Simulation summary

According to r2SCAN, vacancy-assisted diffusion of substitutional N on Si sites in zinc-blende carborundum (path: the lowest for long-range travel, charge -1) (remark: not checked against measurements) has a migration barrier of 6.10 eV.

At the RPBE on r2SCAN geometries level, Ag diffusion via vacancies in ZrN (zirconium(III) nitride) in Fm3̄m (Zr-site substitutional–vacancy pair, vacancy also on the Zr site) (remark: not checked against measurements; activation energies built on it missed their lab check) shows a migration barrier (in all three dimensions) of 3.11 eV and a top of the highest hop in which the guest moves (above the lowest guest-vacancy pair) of 0.37 eV.

According to optB86b-vdW on r2SCAN geometries, Ag migration by the vacancy mechanism in RuAl in Pm-3m (on Ru's site, paired with a vacancy of Ru) (remark: not checked against measurements; an upper bound; activation energies built on it missed their lab check) has a migration barrier (in all three dimensions) of 2.31 eV and a top of the highest hop in which the guest moves (above the lowest guest-vacancy pair) of 1.64 eV.

According to HSE06 on r2SCAN geometries, W migration by the vacancy mechanism in NbC in Fm-3m (on Nb's site, paired with a vacancy of Nb) (remark: not checked against measurements; a hybrid on so coarse a k-mesh is unreliable in a metal; activation energies built on it missed their lab check) has a migration barrier (in all three dimensions) of 4.61 eV.

At the PBEsol level, diffusion of interstitial Cr in hexagonal gallium mononitride (path: the lowest for long-range travel within one plane, charge +3) (remark: not checked against measurements) shows a migration barrier of 1.93 eV and a migration volume (positive if pressure raises the barrier) of 5.4 Å³.

According to PBEsol on r2SCAN geometries, diffusion of interstitial W in TaSi₂ (tantalum disilicide) in P6₂22 (remark: not checked against measurements) has a migration barrier (in all three dimensions) of 1.10 eV and a solution energy at the highest saddle (against bulk W) of 6.81 eV.

At the r2SCAN level, Cu migration by the vacancy mechanism in RuTi in Pm-3m (on Ru's site, paired with a vacancy of Ru) (remark: not checked against measurements; an upper bound; activation energies built on it missed their lab check) shows a migration barrier (in all three dimensions) of 4.06 eV and a top of the highest hop in which the guest moves (above the lowest guest-vacancy pair) of 3.39 eV.

According to r2SCAN, Zr migration by the vacancy mechanism in Au in Fm-3m (path: the lowest for long-range travel, on Au's site, paired with a vacancy of Au) has a migration barrier of 1.27 eV.

According to RPBE on r2SCAN geometries, Li diffusion via vacancies in Ti₂N (dititanium nitride) in P4₂/mnm (Ti-site substitutional–vacancy pair, vacancy also on the Ti site) (remark: not checked against measurements; activation energies built on it missed their lab check) has a migration barrier (in all three dimensions) of 2.18 eV and a top of the highest hop in which the guest moves (above the lowest guest-vacancy pair) of 0.92 eV.

At the RPBE level, in-plane diffusion of the Ni self-interstitial at the Σ5 (310)[001] symmetric tilt GB of CsCl-type NiAl (remark: not checked against measurements) shows a migration barrier (along [001]) of 1.20 eV.

According to PBEsol, Al vacancy in Al3Sc in Pm-3m (remark: the same calculation in r2SCAN missed its lab check on diffusion in compounds) has a migration barrier of 0.98 eV and an activation energy of diffusion, formation plus migration (stoichiometric crystal at 300 °C) of 2.27 eV.

At the RPBE level, diffusion of the Mo vacancy along the (103)[010] symmetric tilt grain boundary in C11b MoSi2 (remark: not checked against measurements) shows a migration barrier (along [010]) of 3.91 eV, a migration barrier (along [-301]) of 6.58 eV, a migration barrier in the easiest direction minus the bulk's of -1.42 eV and a migration barrier in the easiest direction minus the bulk's, plus the segregation energy of -2.27 eV.

According to r2SCAN, diffusion of interstitial C in MgO (magnesium monoxide) in Fm3̄m (path: the lowest for long-range travel, charge 0) (remark: not checked against measurements) has a migration barrier of 2.90 eV and a migration volume (positive if pressure raises the barrier) of 0.9 Å³.

At the PBEsol on r2SCAN geometries level, Si diffusion via vacancies in Nb₂N (niobium subnitride) in P3̄1m (Nb-site substitutional–vacancy pair, vacancy also on the Nb site) (remark: not checked against measurements; activation energies built on it missed their lab check) shows a migration barrier (in all three dimensions) of 3.13 eV and a top of the highest hop in which the guest moves (above the lowest guest-vacancy pair) of 2.99 eV.

According to RPBE, the Si adatom on the C40-type VSi₂(101̄2) surface terminated by Si atoms (most stable bulk-truncated termination) (remark: the same calculation in r2SCAN missed its lab check on pure metals' adatoms; a lower path may exist; uses lower magnetic states in which it wasn't relaxed; this ideal face wouldn't be stable in equilibrium) has a migration barrier (across [010]) of 0.99 eV and a migration barrier counted from the lowest metastable state on its path (across [010]) of 0.94 eV.

At the RPBE on r2SCAN geometries level, Cu diffusion via vacancies in NbN (niobium(III) nitride) in P6̄m2 (Nb-site substitutional–vacancy pair, vacancy also on the Nb site) (remark: not checked against measurements; activation energies built on it missed their lab check) shows a migration barrier (within the (001) plane) of 2.17 eV, a upper bound on the migration barrier (in all three dimensions) of 3.48 eV and a top of the highest hop in which the guest moves (above the lowest guest-vacancy pair) of 0.82 eV.